DFT results

| Crystal | Case | Theory | Remark | Outward kinetic energy left to the HfO2 once it has escaped (estimated after a recoil of 19.41 eV) [eV] |
|---|---|---|---|---|
| bare a-HfO$_{2}$ | recoil ejection of Hf from the surface, Hf recoil perpendicular to and away from the surface, site 1.85 Å below the outermost atom, 5 Hf–O surface bonds, cell area 1.19 nm², 0 K | r²SCAN molecular dynamics | not checked against measurements; may be off, as the trajectory didn't conserve energy well; a learned potential made the glass | 0.31 |